Computed values

CsInTe3 in P21/c, (010) surface, 13.3 Å film
functional: PET-OMat-S (machine-learned potential)
surface energy: 0.07 J/m2